Calculated properties

W<sub>3</sub>MoSSe<sub>7</sub> [Pm] | r2SCAN+rVV10 | calculated largest energy gap near the Fermi level 1.039 eV | calculated E<sub>gap</sub> (HOMO-LUMO) 1.039 eV
KIn<sub>2</sub>ClBr<sub>2</sub> [I4/mmm], neutral Br vacancy, 30 atoms per supercell | PBEsol | calculated largest energy gap near the Fermi level 1.274 eV | calculated E<sub>gap</sub> (HOMO-LUMO) 0.000 eV
Sc<sub>4</sub>GaAl<sub>3</sub>N<sub>8</sub> [Cm] | RS-DDH | calculated largest energy gap near the Fermi level 4.038 eV | calculated E<sub>gap</sub> (HOMO-LUMO) 4.038 eV
Ba<sub>2</sub>F<sub>2</sub>BrI [P4mm], Br-site Te, site fraction 1/4 | LDA | calculated largest energy gap near the Fermi level 3.146 eV | calculated E<sub>gap</sub> (HOMO-LUMO) 0.000 eV
Rb<sub>2</sub>RhCo<sub>2</sub>S<sub>4</sub> [Fmmm] | HSE03 | calculated largest energy gap near the Fermi level 1.366 eV | calculated E<sub>gap</sub> (HOMO-LUMO) 1.366 eV | largest atomic spin magnetic moment 1.223 μB
silver zinc phosphate [I-4], P-site Sn, site fraction 1/5 | HSE06 | calculated largest energy gap near the Fermi level 2.680 eV | calculated E<sub>gap</sub> (HOMO-LUMO) 0.177 eV | total magnetic moment per cell 1 μB | largest atomic spin magnetic moment 0.126 μB
cesium hexafluorostannate [Fm-3m], Cs-site K, 25% K doping | HSE06 | calculated largest energy gap near the Fermi level 7.856 eV | calculated E<sub>gap</sub> (HOMO-LUMO) 7.856 eV
Mg<sub>2</sub>PbSnSe<sub>4</sub> [Pmm2], neutral Pb-on-Sn antisite, 32 atoms per supercell | HSE06 | calculated largest energy gap near the Fermi level 1.261 eV | calculated E<sub>gap</sub> (HOMO-LUMO) 1.261 eV
Ga<sub>3</sub>AlP<sub>2</sub>As<sub>2</sub> [Amm2] | r2SCANh | calculated largest energy gap near the Fermi level 2.002 eV | calculated E<sub>gap</sub> (HOMO-LUMO) 2.002 eV
Cu<sub>2</sub>HgO<sub>4</sub> [I4<sub>1</sub>/amd], neutral H at an interstitial site, 28 atoms per supercell | LDA | calculated largest energy gap near the Fermi level 0.342 eV | calculated E<sub>gap</sub> (HOMO-LUMO) 0.000 eV
Pb7S2Te5 [P-1], Sb substituting for Pb (next to 6 Te), 1 in 14 | HSE06 | calculated largest energy gap near the Fermi level 0.863 eV | calculated E<sub>gap</sub> (HOMO-LUMO) 0.000 eV
In7P5As2 [I-4m2], Zn substituting for In (site 2 of 4), 1 in 14 | r2SCAN (remark: doubtful) | calculated largest energy gap near the Fermi level 0.697 eV
Mg<sub>3</sub>CdZn<sub>2</sub>O<sub>6</sub> [C222], neutral Mg vacancy (site 1 of 2), 48 atoms per supercell | BLYP+D3 | calculated largest energy gap near the Fermi level 1.713 eV | calculated E<sub>gap</sub> (HOMO-LUMO) 0.000 eV
InGa4Al3Se8 [P3m1], Ge substituting for Al (site 1 of 3), 1 in 12 | HISS (remark: doubtful) | calculated largest energy gap near the Fermi level 0.395 eV | total magnetic moment per cell 0.500 μB | largest atomic spin magnetic moment 0.103 μB
Te<sub>4</sub>O<sub>9</sub> [R-3], Te-site Al (6-fold site), site fraction 1/8 | SOGGA11 | calculated largest energy gap near the Fermi level 1.644 eV | calculated E<sub>gap</sub> (HOMO-LUMO) 0.031 eV
hexagonal gadolinium indate, Gd-site Hf (site 2 of 2), site fraction 1/6 | DD-r2SCANH | calculated largest energy gap near the Fermi level 3.151 eV | calculated E<sub>gap</sub> (HOMO-LUMO) 0.000 eV
GaAl<sub>3</sub>N<sub>3</sub>P [Amm2], neutral Al-on-Ga antisite, 64 atoms per supercell | CAM-B3LYP | calculated largest energy gap near the Fermi level 3.194 eV | calculated E<sub>gap</sub> (HOMO-LUMO) 3.194 eV
calcite-type FeBO3 [R-3c], neutral O interstitial, 40-atom cell | r2SCAN+rVV10 | calculated largest energy gap near the Fermi level 1.657 eV | calculated E<sub>gap</sub> (HOMO-LUMO) 1.657 eV
davemaoite (calcium metasilicate) [Pm-3m] | LDA | calculated largest energy gap near the Fermi level 3.833 eV | calculated E<sub>gap</sub> (HOMO-LUMO) 3.833 eV
K<sub>2</sub>H<sub>6</sub>CoP<sub>2</sub>O<sub>8</sub> [C2/m] | HSE06 | calculated largest energy gap near the Fermi level 4.881 eV | calculated E<sub>gap</sub> (HOMO-LUMO) 4.881 eV | largest atomic spin magnetic moment 2.725 μB
Ga6NP3As2 [Pm], Zn substituting for Ga (site 5 of 6), 1 in 12 | HSE06 | calculated largest energy gap near the Fermi level 0.555 eV | calculated E<sub>gap</sub> (HOMO-LUMO) 0.000 eV
In<sub>3</sub>GaAl<sub>4</sub>N<sub>8</sub> [P3m1], N-site P (site 2 of 8), site fraction 1/32 | mBEEF | calculated largest energy gap near the Fermi level 0.530 eV | calculated E<sub>gap</sub> (HOMO-LUMO) 0.530 eV
InAl<sub>2</sub>B<sub>3</sub>N<sub>6</sub> [Cm], neutral N vacancy (site 1 of 6), 36 atoms per supercell | HSE06 | calculated largest energy gap near the Fermi level 0.946 eV | calculated E<sub>gap</sub> (HOMO-LUMO) 0.946 eV | total magnetic moment per cell 1 μB | largest atomic spin magnetic moment 0.099 μB
ramsdellite-type titanium dioxide, Ti-site Ce, site fraction 1/8 | HSE06 | calculated largest energy gap near the Fermi level 4.087 eV | calculated E<sub>gap</sub> (HOMO-LUMO) 4.087 eV [observed: undoped TiO2 (phase not stated): band gap = 3.0 eV (bulk)]
WMo<sub>3</sub>Se<sub>6</sub>Te<sub>2</sub> [Pm], Te-site Sb (next to 2 Mo and 1 W), site fraction 1/4 | HSE06 | calculated largest energy gap near the Fermi level 0.597 eV | calculated E<sub>gap</sub> (HOMO-LUMO) 0.000 eV
Ga<sub>2</sub>Al<sub>3</sub>P<sub>5</sub> [I-4m2] | PBEsol | calculated largest energy gap near the Fermi level 1.448 eV | calculated E<sub>gap</sub> (HOMO-LUMO) 1.448 eV
thiodithiazyl dichloride, S-site Br (site 3 of 3) in a sheet, site fraction 1/15 | SCAN+rVV10 | calculated largest energy gap near the Fermi level 1.117 eV | calculated E<sub>gap</sub> (HOMO-LUMO) 1.117 eV
WMo<sub>3</sub>S<sub>2</sub>Te<sub>6</sub> [Imm2], Te-site Br (next to 3 Mo), site fraction 1/12 | HSE06 | calculated largest energy gap near the Fermi level 0.466 eV | calculated E<sub>gap</sub> (HOMO-LUMO) 0.000 eV
Ti<sub>2</sub>Ru<sub>3</sub>Sb<sub>2</sub> [R3m], Sb-site Bi (11-fold site), site fraction 1/14 | rev-vdW-DF2 | calculated largest energy gap near the Fermi level 0.376 eV | calculated E<sub>gap</sub> (HOMO-LUMO) 0.376 eV
orthorhombic zinc silicon nitride | GLLB-SC | calculated largest energy gap near the Fermi level 5.252 eV | calculated E<sub>gap</sub> (HOMO-LUMO) 5.252 eV
In7AlP8 [Fmm2], neutral Li interstitial, 32-atom cell | r2SCAN+D4 | calculated largest energy gap near the Fermi level 1.392 eV | calculated E<sub>gap</sub> (HOMO-LUMO) 0.000 eV
Fr<sub>2</sub>NaTlF<sub>6</sub> [Fm-3m], F-site O, 4.17% O doping | r2SCAN0 (remark: doubtful) | calculated largest energy gap near the Fermi level 5.178 eV